With optB88-vdW//r²SCAN+rVV10, we obtain for the reaction Si-H* + Ru(tmm)(CO)3 → Si-Ru(CO)3(tmm·H)* (Ru(tmm)(CO)3 = tricarbonyl(trimethylenemethane)ruthenium) on β-Si3N4(0001) with 6.0 Si-H and 6.0 NH per nm² (1.50 nm² cell) (remark: not checked against measurements) a ΔE_rxn (separated reactants → adsorbed products) of 0.14 eV.
With rev-vdW-DF2//r²SCAN+rVV10, we obtain for the reaction Mo(NMe2)3* + H2 → MoH(NMe2)2* + HNMe2 on TiN(111), with a full layer of O in the places of the next N, and H on one O in three, carrying the product of O-H* + Mo(NMe2)4 → O-Mo(NMe2)3* + HNMe2 (0.93 nm² cell) (remark: not checked against measurements; the gaseous product is hardly bound there; the precursor's own reaction is doubtful) a ΔE_rxn (separated reactants → adsorbed products) of 0.79 eV.
Calculations on the reaction [C3H5O]* + HfCl4 → Cl* + [C3H5O]HfCl3 at a full inhibitor layer of acetone (bound by acetone → C3H5O* + ½ H2; 4.7 per nm²) on clean (110) surface of tungsten (1.48 nm² cell) with optB88-vdW//r²SCAN+rVV10 (remark: not checked against measurements) yield an overall reaction energy, separated reactants to separated products of 0.08 eV.
Calculations on the reaction MoO2Cl2 → MoO2Cl* + Cl* at a full inhibitor layer of aniline (bound by aniline + OH* → C6H6N* + H2O; 3.6 per nm²), less one molecule per cell, on w-CoO(0001) with a bridging OH density of 5.7 × 10¹⁴ cm⁻² (Co native oxide model) (1.40 nm² cell) with optB88-vdW//r²SCAN+rVV10 (remark: not checked against measurements; other bonds change too; this method nearly closes the oxide's gap) yield a ΔE_rxn (separated reactants → adsorbed products) of -3.04 eV.
Calculations on the reaction Mo(CO)3(cht·H)* + H2 → MoH(CO)3* + cht·H2 on methylated amorphous SiO2 (a model of SiOCH), with 2.8 Si-CH3 and 1.4 OH per nm², carrying the product of O-H* + Mo(cht)(CO)3 → O-Mo(CO)3(cht·H)* (1.45 nm² cell) with optB88-vdW//r²SCAN+rVV10 (remark: not checked against measurements; one patch of a glass that a learned potential made; the precursor's own reaction is doubtful; the slab may have a lower form) yield a ΔE_rxn (separated reactants → adsorbed products) of -0.22 eV, an overall reaction energy, separated reactants to separated products of 0.92 eV, an overall reaction energy, separated reactants to separated products (annealed surface) of 0.72 eV and a gaseous product desorption energy of 1.15 eV.
Calculations on the reaction O-H* + Si3H8 → O-SiH(SiH3)2* + H2 on a-HfO₂ (6.7 OH/nm²) (1.19 nm² cell) with optB88-vdW//r²SCAN+rVV10 (remark: not checked against measurements; one patch of a glass that a learned potential made) yield a ΔE_rxn (separated reactants → adsorbed products) of -1.41 eV, an overall reaction energy, separated reactants to separated products of -1.29 eV and a gaseous product desorption energy of 0.12 eV.
Calculations on the reaction Ge-H* + Ru(EtCp)2 → Ge-Ru(EtCp)* + EtCpH (Ru(EtCp)2 = bis(ethylcyclopentadienyl)ruthenium) at a full inhibitor layer of (dimethylamino)trimethylsilane (bound by SiMe3(NMe2) + H* → SiC3H9* + C2H7N; 3.3 per nm²), less one molecule per cell, on Si₀.₅Ge₀.₅(100) whose mixed Si-Ge dimers bear OH on Si and H on Ge, on alternating sides of the row (1.22 nm² cell) with r²SCAN+rVV10 (remark: not checked against measurements; one random arrangement of the alloy) yield a ΔE_rxn (separated reactants → adsorbed products) of 1.18 eV.
Calculations on the reaction Ru(tmm)(CO)3 → Ru(tmm)(CO)2* + CO* (Ru(tmm)(CO)3 = tricarbonyl(trimethylenemethane)ruthenium) on (0001) surface of cobalt with all fcc hollow sites occupied by hydrogen atoms (0.84 nm² cell) with rev-vdW-DF2//r²SCAN+rVV10 (remark: not checked against measurements) yield a reaction energy to the adsorbed products relative to the separated reactants (annealed surface) of 0.66 eV.
With rev-vdW-DF2//r²SCAN+rVV10, we obtain for the reaction Hf(NEtMe)4 → Hf(NEtMe)3* + NEtMe* (opening one of the surface's Si-Si bonds; Hf(NEtMe)4 = tetrakis(ethylmethylamido)hafnium) on dimerized Si(100)-(2×1) surface saturated with one Cl atom per dimer atom (1.18 nm² cell) (remark: not checked against measurements) a ΔE_rxn (separated reactants → adsorbed products) of 1.39 eV.
Calculations on the reaction ZnEt2 → ZnEt* + Et* (ZnEt2 = diethylzinc) at a full inhibitor layer of butanethiol (bound by BuSH → C4H9S* + ½ H2; 5.9 per nm²) on clean (110) surface of molybdenum (1.54 nm² cell) with r²SCAN+rVV10 (remark: not checked against measurements; the inhibitors move aside, over an unknown barrier) yield a ΔE_rxn (separated reactants → adsorbed products) of 0.29 eV.
Calculations on the reaction [C6H6N]* + SiH3(NSi2H6) → NSi2H6* + [C6H6N]SiH3 at a full inhibitor layer of aniline (bound by aniline → C6H6N* + ½ H2; 5.4 per nm²), less one molecule per cell, on clean (111) surface of copper (1.48 nm² cell) with r²SCAN+rVV10 (remark: not checked against measurements; other bonds change too) yield an overall reaction energy, separated reactants to separated products of 0.13 eV.
With optB88-vdW//r²SCAN+rVV10, we obtain for the reaction O-H* + MoO2Br2 → O-MoOBr2(OH)* on model ruthenium native oxide, disordered RuO₂ on Ru(0001), OH density 3.8 per nm² (1.57 nm² cell) (remark: not checked against measurements; its electronic state is in doubt; one patch of a glass that a learned potential made; other bonds change too) a ΔE_rxn (separated reactants → adsorbed products) of -1.03 eV.
Calculations on the reaction [C4H9S]* + Ru(tmm)(CO)3 → [C4H9S]Ru(tmm)(CO)2* + CO (Ru(tmm)(CO)3 = tricarbonyl(trimethylenemethane)ruthenium) at a full inhibitor layer of butanethiol (bound by BuSH + OH* → C4H9S* + H2O; 5.8 per nm²), less one molecule per cell, on hydroxylated hexagonal La2O3(0001), with 10.0 OH per nm² (1.20 nm² cell) with HSE06-D3(BJ)//r²SCAN+rVV10 (remark: not checked against measurements; other bonds change too; the slab has a lower form; the surface has many forms, and lower ones may exist) yield a ΔE_rxn (separated reactants → adsorbed products) of 1.81 eV and an overall reaction energy, separated reactants to separated products of 1.85 eV.
With optB88-vdW//r²SCAN+rVV10, we obtain for the reaction O-H* + Ru(tmm)(CO)3 → O-Ru(CO)3(tmm·H)* (Ru(tmm)(CO)3 = tricarbonyl(trimethylenemethane)ruthenium) at a full inhibitor layer of aniline (bound by aniline + OH* → C6H6N* + H2O; 2.7 per nm²) on a-MoO₃ with 4.1 OH/nm² (Mo native oxide model) (1.46 nm² cell) (remark: not checked against measurements; a structure isn't fully relaxed; a surface atom is drawn up, over an unknown barrier; one patch of a glass that a learned potential made) a ΔE_rxn (separated reactants → adsorbed products) of -0.19 eV.
With ωB97M-V//r²SCAN+rVV10, we obtain for the reaction Ru(C6H6)(chd·H)* + H2 → RuH(C6H6)* + chd·H2 on amorphous WO3 with 4.1 OH per nm² (a model of tungsten's native oxide), carrying the product of O-H* + Ru(C6H6)(chd) → O-Ru(C6H6)(chd·H)* (1.46 nm² cell) (remark: not checked against measurements; one patch of a glass that a learned potential made; other bonds change too; the gaseous product is hardly bound there) a ΔE_rxn (separated reactants → adsorbed products) of 0.14 eV.
Calculations on the reaction MoO2(acac)2 → C10H13MoO6* + H* (by C-H scission, with the H going to the surface's N; MoO2(acac)2 = bis(acetylacetonato)dioxomolybdenum) on clean distorted cubic-phase TaN(100) (1.54 nm² cell) with RPBE//r²SCAN+rVV10 (remark: not checked against measurements; a structure isn't fully relaxed; its electronic state is in doubt; other bonds change too; the ideal slab's distortion is peculiar to this cell) yield a ΔE_rxn (separated reactants → adsorbed products) of -3.12 eV.
Calculations on the reaction Ru(tmm)(CO)3 → C7H5O3Ru* + H* (by C-H scission; Ru(tmm)(CO)3 = tricarbonyl(trimethylenemethane)ruthenium) at a full inhibitor layer of butylphosphonic acid (bound by BuPO3H2 → PC4H10O3* + ½ H2; 4.8 per nm²), less one molecule per cell, on clean (111) surface of platinum (1.67 nm² cell) with r²SCAN+rVV10 (remark: not checked against measurements; the reference layer relaxed to a lower form) yield a ΔE_rxn (separated reactants → adsorbed products) of -1.60 eV.
With HSE06-D3(BJ)//r²SCAN+rVV10, we obtain for the reaction MoCl5 → MoCl4* + Cl* on dimerized Ge(100)-(2×1) surface saturated with one H atom per dimer atom (1.28 nm² cell) (remark: not checked against measurements) a reaction energy to the adsorbed products relative to the separated reactants (annealed surface) of -1.46 eV.
With r²SCAN+rVV10, we obtain for the reaction MoCl5 → MoCl4* + Cl* at a full inhibitor layer of trimethoxy(propyl)silane (bound by Si(nPr)(OMe)3 + H* → SiC5H13O2* + CH4O; 2.3 per nm²), less one molecule per cell, on hydroxylated m-ZrO₂(-111) with 4.5 bridging OH/nm² (1.33 nm² cell) (remark: not checked against measurements; in the adsorbed product the ligand only bridges to the surface; other bonds change too) a ΔE_rxn (separated reactants → adsorbed products) of -3.12 eV.
With r²SCAN+rVV10, we obtain for the reaction C12H28NSi* → CH2* + C11H26NSi* at a full inhibitor layer of (dimethylamino)dimethyl(octyl)silane (bound by SiMe2(nOct)(NMe2) → SiC12H28N* + ½ H2; 1.9 per nm²) on clean (0001) surface of ruthenium (1.57 nm² cell) (remark: this method missed its lab check on layers' densities and losses; some of the layer's molecules broke further as it was packed; the products may lie far above their lowest places; the reference surface relaxed to a lower form) a heat of reaction at the DFT energy level (ΔE), to adsorbed products of 0.10 eV.
With optB88-vdW//r²SCAN+rVV10, we obtain for the reaction Mo(PhEt)* + H2 → Mo(H2)* + PhEt (with the co-reactant's H-H bond parted) on AlN(0001), with NH2 on three in four of the top Al atoms and NH3 on the rest, carrying the product of Mo(PhEt)2 → Mo(PhEt)* + PhEt (1.00 nm² cell) (remark: not checked against measurements; its electronic state is in doubt; the polar slab has an unscreened field; the precursor's own reaction is doubtful) an overall reaction energy, separated reactants to separated products of 2.11 eV.
With r²SCAN+rVV10, we obtain for the reaction O-H* + MoF6 → O-MoF5* + HF (with that O pulled off the surface in the product's settled form) on a-InGaZnO₄ (6.9 OH/nm²) (1.16 nm² cell) (remark: not checked against measurements; one patch of a glass that a learned potential made; the slab has a lower form) an overall reaction energy, separated reactants to separated products (annealed surface) of -0.81 eV.
Calculations on the reaction C6H6N* + H2 → aniline + H* at a full inhibitor layer of aniline (bound by aniline → C6H6N* + H*; 4.5 per nm²) on bare TiSi₂ (C54) (001) (1.57 nm² cell) with RPBE//r²SCAN+rVV10 (remark: r2SCAN+rVV10 missed its lab check on layers' densities and losses; other bonds change too; the slab has a lower form) yield a ΔE_rxn (separated reactants → adsorbed products) of 0.10 eV, an overall reaction energy, separated reactants to separated products of -0.06 eV and a gaseous product desorption energy of -0.16 eV.
Calculations on the reaction Ru(CO)3(chd·H)* + H2 → RuH(CO)3(chd·H)* + H* (with that H on an atom that held the fragment) on amorphous TiO2 with 4.1 OH per nm², carrying the product of O-H* + Ru(chd)(CO)3 → O-Ru(CO)3(chd·H)* (1.46 nm² cell) with r²SCAN+rVV10 (remark: not checked against measurements; one patch of a glass that a learned potential made) yield a ΔE_rxn (separated reactants → adsorbed products) of 0.12 eV.
Calculations on the reaction MoO2Cl2 → MoO2Cl* + Cl* at a full inhibitor layer of aniline (bound by aniline + OH* → C6H6N* + H2O; 4.9 per nm²), less one molecule per cell, on hydroxylated wurtzite ZnO(0001), with 5.6 bridging OH per nm² (1.44 nm² cell) with optB88-vdW//r²SCAN+rVV10 (remark: not checked against measurements; in the adsorbed product the ligand only bridges to the surface; other bonds change too; the polar slab has an unscreened field) yield a ΔE_rxn (separated reactants → adsorbed products) of -1.45 eV.